* B₂NP (P4̄m2, no. 115), +3% isotropic strain within the (110) plane: GFN1-xTB (tight binding) calculated electronic band gap 2.12 eV